At the MACE-MPA-0 (machine-learned potential) level, Ta5Ni8 in R-3m shows a V/N of 13.6 A^3/atom.

At the r²SCAN+rVV10 level, W substituting for Zr in Zr2VFe3 in R-3m (1 in 8) (remark: doubtful) shows a density of states within about 0.4 eV of the Fermi energy of 0.770 states/eV per atom, an electron spin polarization in an energy window around E_F of 18.10 %, a net μ_spin per cell of 17.56 μ_B and a highest spin moment of any atom of 2.404 μ_B.

According to optB88-vdW, a (001)-oriented Rh3In surface in Pmmn (9.5 Å thick film) has a work function φ of 4.57 eV.

According to DFT-HSE06, a (110)-oriented Ti4Pt5Zn surface in P4/mmm (7.9 Å thick film) has a work function φ of 4.30 eV.

According to DFT-r2SCAN, an Al_Ge center in Ru4Zn2GaGe in P4/mmm (substituted fraction x = 1/4) has an a-axis lattice constant of 4.230 Å, a c-axis lattice parameter of 5.983 Å, an average of the 8 shortest interatomic distances from the doping site of 2.616 Å and a volume change per atom of 0.026 %.

According to r²SCAN+SOC, a Pd_Se^{×} center (3-fold site) in Pd5Se8 in I-4m2 (supercell of 26 atoms, under palladium-rich conditions) (remark: doubtful: it includes the strain energy of another functional's geometry) has a formation energy of 0.30 eV.

According to DFT-r2SCAN, Rb8Pt2As3P in Cm has an E_form of -0.49 eV atom⁻¹.

According to DFT-PBEsol, a Cu_Ni^{×} center in L21 Ni2CuSb (32-atom supercell) has a density of states within about 0.4 eV of the Fermi energy of 0.493 states/eV per atom.

At the DFT-HSE06 level, Ge substituting for Sb (4-fold site) in Sr2Ag4BiSb3 in P-4m2 (1 in 12) (remark: doubtful) shows a substitution energy E_sub of 0.36 eV.

According to DFT-HSE06, a (010)-oriented Pb3SSe2 surface in C2/c (12.8 Å thick film) has a theoretical direct gap E_g,dir of 1.610 eV.

According to PBEsol+SOC, the (001) surface of Ce2Ni2Sn in Immm (3.9 Å film) has a work function φ of 2.39 eV.

At the r²SCAN+rVV10 level, a (11-20)-oriented SrNiSi2 surface in R3m (9.7 Å thick film) (remark: doubtful) shows a density of states within about 0.2 eV of the Fermi energy of 0.463 states/eV per atom.